First-principles data

PBEsol (partly with r²SCAN force constants) + T-matrix and Boltzmann transport predicts that Sn on C's site in 3C-SiC (space group F-43m) (charge +2, 2 unpaired electrons, no free-carrier scattering, 1e20 defects/cm³) (remark: the same calculation in r2SCAN missed its lab check on dopants that give free carriers; leaves out scattering by the defect's spin or reorientation; may not be converged in the phonon mesh; rough, as its electronic state depends on the k-points) has a lattice thermal conductivity at 300 K with defect scattering from the mass difference only of 180 W/m·K.